DFT results

[ωB97M-V//ωB97X-D3(BJ)] the gas-phase addition RuO4 + CH3OH → RuO2(OHCH2O)(OH) (remark: not checked against measurements): ΔH_r(T = 298 K) = -256.8 kJ mol⁻¹, free enthalpy of reaction Δ_rG at 100 °C and 1 bar = -204.4 kJ mol⁻¹, free enthalpy of reaction Δ_rG at 200 °C and 1 bar = -190.0 kJ mol⁻¹, free enthalpy of reaction Δ_rG at 300 °C and 1 bar = -175.8 kJ mol⁻¹, free enthalpy of reaction Δ_rG at 400 °C and 1 bar = -161.7 kJ mol⁻¹
[CCSD(T)//PBE0-D3(BJ)] the gas-phase reaction AlH2(CH2CHCH2) → AlH + CH3CHCH2 (remark: the same calculation in ωB97M-V missed its lab check): ΔH_r(T = 298 K) = 122.6 kJ mol⁻¹
[ωB97M-V//ωB97X-D3(BJ)] gas-phase reaction Al(CH3)3 + SiF(OH)(OSiH3)2 → Al(OSiF(OSiH3)2)(CH3)2 + CH4, second reactant: a molecular model of a silanol beside a fluoride; surface modeled: silica (remark: not checked against measurements; the new group bends back onto the metal, which a surface may not allow): ΔH_r(T = 298 K) = -179.4 kJ mol⁻¹, free enthalpy of reaction Δ_rG at 100 °C and 1 bar = -155.0 kJ mol⁻¹, free enthalpy of reaction Δ_rG at 200 °C and 1 bar = -148.7 kJ mol⁻¹, free enthalpy of reaction Δ_rG at 300 °C and 1 bar = -142.4 kJ mol⁻¹, free enthalpy of reaction Δ_rG at 400 °C and 1 bar = -136.0 kJ mol⁻¹
[PBE0-D3(BJ)] gas-phase reaction TaH3Cp2 → TaHCp2 + H2 (remark: not checked against measurements): ΔH_r(T = 298 K) = 129.2 kJ mol⁻¹, Δ_rS(298 K, 1 bar) = 143 J/(mol K)
[r2SCAN+rVV10//PBE0-D3(BJ)] gas-phase reaction Al(N(CH3)2)2Cl → Al(N(CH3)2)(CH3N)Cl + CH3 (remark: not checked against measurements): ΔH_r(T = 298 K) = 329.1 kJ mol⁻¹
[ωB97M-V//ωB97X-D3(BJ)] the gas-phase reaction Al(CH3CH(CH3)O)(CH3)2 + SiH3NHSiH3 → Al(N(SiH3)2)(CH3)2 + CH3CH(CH3)OH, second reactant: a molecular model of an imide bridge; surface modeled: silicon nitride (remark: not checked against measurements): ΔH_r(T = 298 K) = 31.0 kJ mol⁻¹, free enthalpy of reaction Δ_rG at 100 °C and 1 bar = 35.6 kJ mol⁻¹, free enthalpy of reaction Δ_rG at 200 °C and 1 bar = 35.7 kJ mol⁻¹, free enthalpy of reaction Δ_rG at 300 °C and 1 bar = 35.6 kJ mol⁻¹, free enthalpy of reaction Δ_rG at 400 °C and 1 bar = 35.3 kJ mol⁻¹
[ωB97M(2)//PBE0-D3(BJ)] gas-phase reaction Mo(OEt)5 → MoH(OEt)4 + MeCHO (remark: not checked against measurements): 298 K reaction enthalpy = 177.5 kJ mol⁻¹
[PBE0-D3(BJ)] gas-phase reaction La(OEt)3 + H2O → La(OH)(OEt)2 + EtOH (remark: not checked against measurements): 298 K reaction enthalpy = 8.6 kJ mol⁻¹, entropy change of the reaction at 298 K and 1 bar = 18 J/(mol K)